Formula, Case, Theory, Minimum optical phonon frequency ω_min at the Γ point (imaginary modes negative) [cm-1]
In2TeSe, two-dimensional (2D) nanosheet, GGA-PBE, 33.33
CoCl2, "two-dimensional (2D) nanosheet, uniaxial strain of -0.75% parallel to the shortest primitive vector", PW91, 152.3